Simulation summary

Calculations on tetragonal TiRu4Si3 (titanium ruthenium silicide) (I41/amd, #141) with r2SCAN yield a dω/dP of the highest-frequency Γ-point mode of 2.38 cm⁻¹ per GPa, a Grüneisen constant of the highest-wavenumber vibration at the Brillouin zone centre of 1.42, a pressure-induced shift rate of the highest-frequency Raman peak of 2.38 cm⁻¹ per GPa, a lowest mode Grüneisen parameter among Γ-point phonons above 50 cm⁻¹ of 1.29, a B (hydrostatic compression) of 275 GPa and a highest Γ-point phonon frequency without LO–TO splitting of 461 cm⁻¹.
With HSE06, we obtain for monoclinic Si3P4 (C2/m, #12) a calculated minimum direct band gap of 0.92 eV, a crystallographic density D_x of 2.25 g/cm³ and a decomposition energy (negative if stable) of 71 meV atom⁻¹.